PBEsol run on Cd₃Zn₃S₅Se (space group P3m1, #156) finished: mean electron effective mass = 0.13 electron masses